Calculated properties

formula, symmetry, system, method, remark, result
Ga6Cu2AsP3Te4, Fmm2, -, DFT-LDA, doubtful: it includes the strain energy of another functional's geometry, ΔE_mix vs. P-4m2 CuGa3As2Te2 and P-4m2 CuGa3P2Te2 0.787 meV per atom
Nb2BAs, P6_3/mmc, -, SevenNet-0 (machine-learned potential), -, compression modulus 193 GPa
AuPdCa2, Fm-3m, "(110) slab, 12.5 Å thick", HSE06 hybrid DFT, doubtful, mean density of states in a window of roughly ±0.2 eV centred on E_F 0.394 states/eV per atom
TaScS4, P2/m, "free-standing 2D crystal, 2 layers thick", sX-LDA, -, computed band gap E_g 0.4 eV
Rh2SrB2, Fddd, "(010) slab, 9.3 Å thick", r2SCAN+D3(BJ)-ATM, -, work function 3.8 eV
Sc6GeTe2S3, C2, -, r2SCAN meta-GGA, -, "mean density of states in a window of roughly ±0.4 eV centred on E_F 0.473 states/eV per atom; Voigt–Reuss–Hill shear modulus 48.77 GPa; modulus of elasticity (Hill average) 121.7 GPa; ΔE_mix vs. C2/m Sc6GeS5 and C2/m Sc6GeTe5 71.67 meV per atom; ν_H 0.248; speed of sound (longitudinal, polycrystalline) 5.632 km/s"
TiIrAu, C2/m, -, r2SCAN meta-GGA, -, lattice constant a 9.586 Å; lattice parameter b 2.954 Å; lattice parameter c 7.226 Å; crystallographic density D_x 15.28 g cm⁻³; ⟨d_NN⟩ 2.633 Å; lattice angle β of the conventional cell 111.7 degrees
NbTaMo7, Fmm2, -, SevenNet-l3i5 (machine-learned potential), -, "Voigt–Reuss–Hill shear modulus 45.20 GPa; modulus of elasticity (Hill average) 127.8 GPa; highest Γ-point phonon frequency of the simulation cell 218.7 1/cm; ΔE_mix vs. I4/mmm NbMo8 and I4/mmm NbTa8 -61.07 meV per atom; ν_H 0.414; speed of sound (longitudinal, polycrystalline) 5.376 km/s"
Ga8Ni4Ca, C2/m, -, HSE06 hybrid DFT, -, mean density of states in a window of roughly ±0.4 eV centred on E_F 0.264 states/eV per atom
V5Ge, Cmmm, "(100) surface, 6.2 Å film", HSE06 hybrid DFT, doubtful: it includes the strain energy of another functional's geometry, surface formation energy 2.8 J m⁻²
Mo2WNbSe8, Cm, -, rVV10, -, mean density of states in a window of roughly ±0.4 eV centred on E_F 0.369 states/eV per atom
AuAgCaSiS4, C2, -, DFT-LDA, -, computed band gap E_g 0.6 eV